rhombohedral CaSbS3 (space group R-3, No. 148)
functional: r2SCAN+D3(BJ)
length of lattice vector a: 6.754 angstrom
c-axis lattice parameter: 20.04 angstrom
calculated density: 3.248 g/cc
avg. NN distance r_NN: 2.449 angstrom

monoclinic LaWO4 (space group C2/c, No. 15), (010)-plane biaxial strain: +1%
functional: DFT (r2SCAN)
mean density of states in a window of roughly ±0.4 eV centred on E_F: 0.435 states/eV per atom
elastic strain energy: 1.998 meV atom⁻¹
mean in-plane stress (negative in compression): 2.243 GPa

monoclinic LiAgHgSnS3Te (space group Cm, No. 8)
functional: DFT (LDA)
remark: doubtful: it includes the strain energy of another functional's geometry
total energy with respect to the P1-ordered phase: 41.22 meV atom⁻¹

tetragonal W3CoNi4 (space group P4/mmm, No. 123)
functional: DFT-PBEsol
V/N: 12.4 A^3/atom

rhombohedral CuTeAsSe (space group R3m, No. 160)
functional: DFT (r2SCAN)
E_f: -0.01 eV per atom

Hf4Ag3PdCu4 (space group Fmm2)
functional: PET-MAD-S 1.6 (machine-learned potential)
V/N: 16.5 A^3/atom

orthorhombic ZrSPo (space group Pnma, No. 62)
functional: DFT (LDA)
V/N: 26.2 A^3/atom

hexagonal ZrRhGa (space group P-6m2, No. 187)
functional: vdW-DF-cx
mean density of states in a window of roughly ±0.2 eV centred on E_F: 0.754 states/eV per atom
average band velocity magnitude at E_F: 4.420 10⁵ m/s
energy difference ΔE with respect to the P-62m phase: 94.96 meV atom⁻¹

rhombohedral HgBe3S3Te (space group R3m, No. 160)
functional: PET-OMat-S (machine-learned potential)
V/N: 19.1 A^3/atom

YWO4 (space group Cmmm)
functional: PBEsol+U+SOC
mean density of states in a window of roughly ±0.2 eV centred on E_F: 0.440 states/eV per atom

TeAs2 (space group P-3m1), at 1.5 GPa
functional: r2SCAN+D3(BJ)
length of lattice vector a: 3.902 angstrom
c-axis lattice parameter: 16.30 angstrom
calculated density: 6.432 g/cc
avg. NN distance r_NN: 2.703 angstrom
shortest Te–X distance (X in the first shell): 2.781 angstrom
largest Te–ligand distance in the first coordination shell: 2.939 angstrom

Sc7BiO4S8 (space group I4mm)
functional: DFT-PBEsol
E_f: -2.18 eV per atom

tetragonal Tl2SnH5F (space group I4mm, No. 107)
functional: SevenNet-0 (machine-learned potential)
remark: doubtful: it relaxed to a cell whose proportions differ from the given one's by over 8%; without LO-TO splitting
highest-frequency Γ mode without LO–TO splitting: 1686 cm⁻¹

tetragonal Sc5SbBi4 (space group I4/m, No. 87)
functional: DFT (r2SCAN)
E_f: -0.91 eV per atom

monoclinic AgMgInTe3 (space group Cm, No. 8)
functional: DFT-PBEsol
average electron effective mass: 0.07 mₑ

trigonal HfTi3Bi2P2 (space group P3m1, No. 156)
functional: hybrid DFT (HSE06)
mean density of states in a window of roughly ±0.2 eV centred on E_F: 0.264 states/eV per atom

hexagonal MoSi2 (space group P6422, No. 181), in the TaSi2 lattice
functional: DFT (r2SCAN)
onset of the high-absorption region (α ≥ 10/μm): 1.096 eV
reflectivity at 589 nm: 53.72 %
real part of the complex refractive index at 589 nm: 4.924
extinction coefficient at 589 nm: 2.733
real part of the complex refractive index at 193 nm: 2.270
extinction coefficient at 193 nm: 3.718
observed: unstrained MoSi2 (C11b, I4/mmm): refractive index 2.52 (single crystal, at 281.8 nm, in the basal plane, ellipsometry)

AgIn4AlSe8 (space group P-42m)
functional: MACE-MPA-0+D3(BJ) (machine-learned potential)
remark: without LO-TO splitting
highest-frequency Γ mode without LO–TO splitting: 344 cm⁻¹

RuPd5 (space group C2/m), -1.6% uniaxial strain along [100]
functional: MACE-MPA-0 (machine-learned potential)
V/N: 15.0 A^3/atom

tetragonal BeCaO2 (space group I-42d, No. 122), (001)-plane biaxial strain: +1%
functional: vdW-DF3-opt1
V/N: 10.1 A^3/atom

CoPt3 (space group I4/mmm)
functional: MS-PBEl
remark: doubtful: it includes the strain energy of another functional's geometry
E_f: -0.14 eV per atom

A15 Mo3Ge (space group Pm-3n, No. 223)
functional: DFT-PBEsol
length of lattice vector a: 4.906 angstrom
calculated density: 10.14 g/cc
avg. NN distance r_NN: 2.525 angstrom
observed: a = 4.933 Å (A15), density 9.97 g/cm³ (β-W type, X-ray density)

SrAuO2 (space group Cmmm)
functional: DFT (LDA)
calculated band gap: 0.00 eV

stannite Cu2ZnSiTe4 (space group I-42m)
functional: hybrid DFT (HSE06)
V/N: 26.9 A^3/atom

rhombohedral Sb3Ga4P6As (space group R3m, No. 160)
functional: DFT (r2SCAN)
E_f: -0.07 eV per atom

monoclinic VHf2SeS5 (space group Cm, No. 8), pressure: 1 GPa
functional: DFT (LDA)
net magnetic moment μ: 0.11 μ_B/atom

tetragonal Ti6RuRh (space group I4/mmm, No. 139), in the Zr6RuRh lattice
functional: hybrid DFT (HSE06)
K_0: 48 GPa

Ce2Pt4ZnPb3 (space group P-4m2)
functional: DFT (LDA)
mean density of states in a window of roughly ±0.2 eV centred on E_F: 2.439 states/eV per atom
spin polarization near E_F: 64.92 %
largest single-site spin moment (m_max): 0.606 μB

Fe3Pt2Ni (space group P3m1)
functional: DFT (r2SCAN)
net magnetic moment μ: 1.75 μ_B/atom

6H-Ba4Ta2O9 (space group P63/m, No. 176), -2.4% [1-100] uniaxial strain
functional: DFT (r2SCAN)
elastic strain energy: 3.369 meV atom⁻¹
stress along the uniaxial loading direction (positive for tension): -2.420 GPa

hexagonal K2NaBi (space group P63/mmc, No. 194)
functional: BEEF-vdW
E_f: -0.40 eV per atom

Sr6IrO (space group P-31m)
functional: DFT (r2SCAN)
K_0: 18 GPa